DFT results

hydroxylated monoclinic HfO2(-111) (2.3 terminal + 2.3 bridging OH nm⁻²) after adsorbing 6.1 HCl nm⁻², removal of one surface atom as HfCl4(g), periodic surface cell, 1.31 nm² in area
functional: RPBE//r2SCAN+rVV10
remark: not checked against measurements; an upper bound
E_rem, lowest value among the sites found, any ligands sourced from the surface: 2.40 eV

initially bare amorphous InGaZnO4 surface at an adsorbed HBr coverage of 12.0 nm⁻², removal of one surface atom as InBr3(g), periodic surface cell, 1.16 nm² in area
functional: RPBE//r2SCAN+rVV10
remark: not checked against measurements; a rebuilt layer, which a real surface needn't reach; an upper bound; one patch of a glass that a learned potential made
E_rem, lowest value among the sites found, any ligands sourced from the surface: 1.11 eV

4H-SiC(0001), with one H on each top Si atom, after adsorbing 2.0 O per nm², removal of one surface atom as SiO(g), 0.98 nm² cell
functional: r2SCAN+rVV10
remark: not checked against measurements; a rebuilt layer, which a real surface needn't reach; an upper bound; on the hexagonally stacked one of this polytype's two terraces
E_rem, lowest value among the sites found, any ligands sourced from the surface: 7.02 eV

initially bare Cu(110), after adsorbing 16.7 S per nm², removal of one surface atom as Cu(g), 0.72 nm² cell
functional: RPBE//r2SCAN+rVV10
remark: not checked against measurements; a rebuilt layer, which a real surface needn't reach; an upper bound
E_rem, lowest value among the sites found, any ligands sourced from the surface: 3.12 eV

Ir(111) + 7.9 H/nm² (adsorbed on the bare surface), removal of one surface atom as IrH(g), periodic surface cell, 0.76 nm² in area
functional: rev-vdW-DF2//r2SCAN+rVV10
remark: not checked against measurements; an upper bound
E_rem, lowest value among the sites found, any ligands sourced from the surface: 8.03 eV

hydroxylated anatase TiO2(001) with 4.7 singly coordinated OH per nm², after adsorbing 4.7 HF per nm², removal of one surface atom as TiF4(g), periodic surface cell, 1.28 nm² in area
functional: rev-vdW-DF2//r2SCAN+rVV10
remark: not checked against measurements; a rebuilt layer, which a real surface needn't reach; an upper bound
E_rem, lowest value among the sites found, any ligands sourced from the surface: 3.06 eV

Ge(111), with one H on each top Ge atom, after replacing 7.2 H per nm² by I, removal of one surface atom as GeI2(g), 1.25 nm² cell
functional: HSE06//r2SCAN+rVV10
remark: not checked against measurements; an upper bound
E_rem, lowest value among the sites found, any ligands sourced from the surface: 2.92 eV

initially clean wurtzite ZnO (10-10) with 3.0 O per nm² replaced by F at 2 F per O, removal of one surface atom as ZnF2(g), periodic surface cell, 1.34 nm² in area
functional: rev-vdW-DF2//r2SCAN+rVV10
remark: not checked against measurements; an upper bound
E_rem, lowest value among the sites found, any ligands sourced from the surface: 3.53 eV

Si(110), with one H on each top Si atom, after replacing 9.6 H per nm² by Br, removal of one surface atom as SiBr2(g), 1.25 nm² cell
functional: r2SCAN+rVV10
remark: not checked against measurements; a rebuilt layer, which a real surface needn't reach; an upper bound
E_rem, lowest value among the sites found, any ligands sourced from the surface: 4.15 eV

Ru(10-10) + 1.1 O/nm² (adsorbed on the bare surface), removal of one surface atom as Ru(g), periodic surface cell, 0.92 nm² in area
functional: rev-vdW-DF2//r2SCAN+rVV10
remark: not checked against measurements; an upper bound; its electronic state is in doubt; r2SCAN+rVV10's magnetism here may be an artefact
E_rem, lowest value among the sites found, any ligands sourced from the surface: 8.30 eV

initially bare W(110), after adsorbing 4.7 O per nm², removal of one surface atom as W(g), 0.85 nm² cell
functional: rev-vdW-DF2//r2SCAN+rVV10
remark: not checked against measurements; an upper bound
E_rem, lowest value among the sites found, any ligands sourced from the surface: 9.83 eV

rearranged fluorinated m-ZrO2(-111) with surface F, after 4.5 O/nm² are each replaced by 2 F, removal of one surface atom as ZrF4(g), periodic surface cell, 1.33 nm² in area
functional: HSE06//r2SCAN+rVV10
remark: not checked against measurements; a rebuilt layer, which a real surface needn't reach; an upper bound
E_rem, lowest value among the sites found, any ligands sourced from the surface: 1.35 eV

F-capped α-cristobalite SiO2 (101) facet (4.9 F per nm² before adsorption) loaded with 3.7 adsorbed HF per nm², removal of one surface atom as SiF4(g), periodic surface cell, 1.63 nm² in area
functional: rev-vdW-DF2//r2SCAN+rVV10
remark: not checked against measurements; a rebuilt layer, which a real surface needn't reach; an upper bound
E_rem, lowest value among the sites found, any ligands sourced from the surface: 2.01 eV

clean RuAl(110) surface after uptake of 8.0 I atoms/nm², removal of one surface atom as AlI3(g), periodic surface cell, 1.00 nm² in area
functional: r2SCAN+rVV10
remark: not checked against measurements; an upper bound; r2SCAN+rVV10's magnetism here may be an artefact
E_rem, lowest value among the sites found, any ligands sourced from the surface: 4.25 eV

initially bare amorphous Al2O3 surface at an adsorbed HF coverage of 14.4 nm⁻², removal of one surface atom as AlF3(g), periodic surface cell, 1.11 nm² in area
functional: RPBE//r2SCAN+rVV10
remark: not checked against measurements; a rebuilt layer, which a real surface needn't reach; an upper bound; one patch of a glass that a learned potential made; the slab may be too thin
E_rem, lowest value among the sites found, any ligands sourced from the surface: 1.92 eV

initially bare Si0.5Ge0.5(100), with buckled dimers (p(2×2)), after adsorbing 1.6 F per nm², removal of one surface atom as SiF(g), periodic surface cell, 1.23 nm² in area
functional: rev-vdW-DF2//r2SCAN+rVV10
remark: not checked against measurements; an upper bound; one random arrangement of the alloy
E_rem, lowest value among the sites found, any ligands sourced from the surface: 4.35 eV

Mo(110) + 14.3 Cl/nm² (adsorbed on the bare surface), removal of one surface atom as MoCl3(g), periodic surface cell, 0.84 nm² in area
functional: r2SCAN+rVV10
remark: not checked against measurements; a rebuilt layer, which a real surface needn't reach; an upper bound
E_rem, lowest value among the sites found, any ligands sourced from the surface: 1.29 eV

Al(110) + 6.7 O/nm² (adsorbed on the bare surface), removal of one surface atom as AlO(g), periodic surface cell, 0.90 nm² in area
functional: r2SCAN+rVV10
remark: not checked against measurements; a rebuilt layer, which a real surface needn't reach; an upper bound
E_rem, lowest value among the sites found, any ligands sourced from the surface: 6.75 eV

NH2/NH3-terminated AlN(0001) (3:1, one ligand on every top Al) after HF adsorption at 4.0 nm⁻², removal of one surface atom as AlF3(g), periodic surface cell, 1.00 nm² in area
functional: rev-vdW-DF2//r2SCAN+rVV10
remark: not checked against measurements; an upper bound; the polar slab has an unscreened field
E_rem, lowest value among the sites found, any ligands sourced from the surface: 7.95 eV

clean NiAl(110) surface after uptake of 26.0 O atoms/nm², removal of one surface atom as Ni(g), periodic surface cell, 0.92 nm² in area
functional: rev-vdW-DF2//r2SCAN+rVV10
remark: not checked against measurements; a rebuilt layer, which a real surface needn't reach; an upper bound
E_rem, lowest value among the sites found, any ligands sourced from the surface: 5.98 eV

initially clean diamond(100)-(2×1) with symmetric dimers after adsorption of 7.9 O atoms per nm², removal of one surface atom as C(g), periodic surface cell, 1.01 nm² in area
functional: rev-vdW-DF2//r2SCAN+rVV10
remark: not checked against measurements; a rebuilt layer, which a real surface needn't reach; an upper bound; its electronic state is in doubt; r2SCAN+rVV10's magnetism here may be an artefact
E_rem, lowest value among the sites found, any ligands sourced from the surface: 11.02 eV

initially bare TiN(100), after adsorbing 5.6 Cl per nm², removal of one surface atom as TiCl(g), 0.71 nm² cell
functional: rev-vdW-DF2//r2SCAN+rVV10
remark: not checked against measurements; an upper bound
E_rem, lowest value among the sites found, any ligands sourced from the surface: 7.97 eV

(010) surface of β-Ga2O3, hydroxylated with 5.8 terminal and 5.8 bridging OH groups per nm², following replacement of 5.8 of these groups per nm² with bromine atoms, removal of one surface atom as GaBr3(g), periodic surface cell, 1.37 nm² in area
functional: HSE06//r2SCAN+rVV10
remark: not checked against measurements; an upper bound
E_rem, lowest value among the sites found, any ligands sourced from the surface: 2.29 eV

β-Si3N4(0001) with 6.0 F and 6.0 NH per nm², after replacing 2.0 N per nm² by 3 F each, removal of one surface atom as SiF4(g), 1.50 nm² cell
functional: HSE06//r2SCAN+rVV10
remark: not checked against measurements; a rebuilt layer, which a real surface needn't reach; an upper bound
E_rem, lowest value among the sites found, any ligands sourced from the surface: 3.39 eV